First-principles data

GaMn2AgTe4 (C2, No. 5)
functional: HSE06
calculated band gap: 1.4 eV

Fe2GeO5 (I41/amd, No. 141)
functional: r2SCAN+U
density: 4.54 g/cm³
energy above competing phases: 77 meV/atom